## damiaoite (PtIn$_2$), Rh$_{\mathrm{In}}$ center, on 1 of 16 sublattice sites
DFT-PBEsol results
remark: doubtful
substitutional energy: 1.12 eV

## ScAg$_2$ZnF$_7$ [Imm2], Cu$_{\mathrm{Zn}}$ center, on 1 of 4 sublattice sites
r2SCAN+D3(BJ) results
remark: doubtful: it includes the strain energy of another functional's geometry
substitutional energy: 2.35 eV

## YSc$_4$In$_3$N$_8$ [Pm], O$_{\mathrm{N}}$ center (site 5 of 8), on 1 of 16 sublattice sites
r2SCAN+D3(BJ)-ATM results
substitutional energy: -2.31 eV

## D019 Ti$_3$Sn [P6$_3$/mmc], vanadium-for-tin substitution, on 1 of 6 sublattice sites
SevenNet-l3i5 (machine-learned potential) results
substitutional energy: 1.47 eV